Simulation summary

Formula; Symmetry; Case; Functional; WF [eV]
Mn8Rh(100) slab; I4/mmm; -; r2SCAN meta-GGA; 3.51
Sc6InS3; P21/m; (20-1) surface; r2SCAN meta-GGA; 3.58
HfTiAl; P63/mmc; (11-24) surface; DFT (PBEsol); 3.87
Sm3TiSb5; P63/mcm; (10-10) surface; DFT (PBEsol); 3.62
Y5BSe4(110) slab; I4/m; -; r2SCAN meta-GGA; 2.69
InBi(210) slab; Fm-3m; -; r2SCAN+rVV10; 4.16
Sb2AsTe(0001) slab; P-3m1; -; r2SCAN+rVV10; 4.12
Tl2Cu2ZrTe4(40-3) slab; C2/m; -; r2SCAN meta-GGA; 4.45